Compound; Symmetry; Case; Method; Result
TiAl2; Cmmm, #65; Sb substitutional on Al (site 1 of 3), 1 in 24; r²SCAN; electronic density of states near the Fermi level (within about 0.4 eV) 0.434 states/eV per atom
Ti4Pt3; R-3, #148; neutral missing Ti atom (site 2 of 3), 28-atom cell; PBEsol; electronic density of states near the Fermi level (within about 0.4 eV) 0.977 states/eV per atom
Fe6Ga2B; P31m; -; LDA; "electronic density of states near the Fermi level (within about 0.4 eV) 0.859 states/eV per atom; electron spin polarization in an energy window around EF -35.00 %; maximum site-projected spin moment 2.254 μ_B"
LaPt3Al2; P6/mmm; Sn substituting for Al, 1 in 12; PBEsol; electronic density of states near the Fermi level (within about 0.4 eV) 0.387 states/eV per atom
Zr8Fe3Pt; C222, #21; -; r²SCAN; electronic density of states near the Fermi level (within about 0.4 eV) 1.009 states/eV per atom
Mo3Cu4Al4; Cm; Co substituting for Cu (site 4 of 4), 1 in 12; r2SCAN+rVV10; electronic density of states near the Fermi level (within about 0.4 eV) 0.507 states/eV per atom
TiWPt2Al4; Pmm2; neutral Pt-on-Al antisite (site 4 of 4), 32-atom cell; LAK; electronic density of states near the Fermi level (within about 0.4 eV) 0.550 states/eV per atom
IrCo2Al4; R-3m, #166; neutral Co-on-Ir antisite defect, 28-atom cell; v2-sregTM; electronic density of states near the Fermi level (within about 0.4 eV) 0.625 states/eV per atom